PBEsol gives the (001) surface of LiAs (space group P21/c) (9.4 Å film) a surface energy per unit area of 0.33 J/m². WC gives the Ba2AuP (11-20) surface (space group R-3m) (thickness t = 9.3 Å) (remark: doubtful: it includes the strain energy of another functional's geometry) a surface energy per unit area of 0.56 J/m². r2SCAN+SOC gives the Nb4W3Mo2 (10-10) surface (space group P-3m1) (thickness t = 7.8 Å) (remark: doubtful: it includes the strain energy of another functional's geometry) a surface energy per unit area of 3.22 J/m². r2SCAN+rVV10 gives the Ru2Co3 (100) surface (space group C2/m) (thickness t = 10.9 Å) (remark: doubtful: it includes the strain energy of another functional's geometry) a surface energy per unit area of 3.09 J/m². LDA predicts that the Y2Pd2Cu3 (100) surface (space group C2/m) (thickness t = 8.9 Å) (remark: doubtful: it includes the strain energy of another functional's geometry) has a surface energy per unit area of 1.67 J/m². r2SCAN gives the (001) surface of TiIrZn2 (space group P21/m) (10.0 Å film) a surface energy per unit area of 1.39 J/m². N12 gives the Tl2HSBr (100) surface (space group P21/m) (thickness t = 18.0 Å) (remark: doubtful: it includes the strain energy of another functional's geometry) a surface energy per unit area of 0.04 J/m². r2SCAN predicts that the (100) surface of RuB2 (space group Pmmn) (10.0 Å film) has a surface energy per unit area of 2.72 J/m². r2SCAN+SOC predicts that the Zr6Zn5In (001) surface (space group Immm) (thickness t = 13.1 Å) (remark: doubtful: it includes the strain energy of another functional's geometry) has a surface energy per unit area of 1.77 J/m². r2SCAN+D3(BJ)-ATM predicts that the BaCuGa3 (100) surface (space group I4mm) (thickness t = 6.6 Å) has a surface energy per unit area of 0.97 J/m². AM05 gives the Ga4AlP5 (11-20) surface (space group R3m) (thickness t = 7.7 Å) (remark: doubtful: it includes the strain energy of another functional's geometry) a surface energy per unit area of 0.84 J/m². r2SCAN gives the BaSr3Cu2 (110) surface (space group C2/m) (thickness t = 12.5 Å) a surface energy per unit area of 0.55 J/m².